First-principles data

r2SCAN+U predicts that a random alloy of GdV0.375Al0.625O3 (space group Pnma, orthorhombic) has a heat of mixing of 10.7 meV per atom, an Ω (regular solution model) of 0.229 eV per shared site, a net spin magnetic moment per atom of 1.25 Bohr magnetons per atom, a mass density of 7.40 g/cm³ and a relative volume deviation from Vegard's law of 0.2 %.

HSE06 predicts that a Zn-on-S antisite in 8H-ZnS (site 2b at 1/3 2/3 0.22) has a (2+/+) charge transition level above the VBM of 1.80 eV, a (2+/+) charge transition level below the CBM of 1.59 eV, a (+/0) charge transition level above the VBM of 2.00 eV, a (+/0) charge transition level below the CBM of 1.39 eV, a (0/-) charge transition level above the VBM of 2.96 eV and a (0/-) charge transition level below the CBM of 0.43 eV.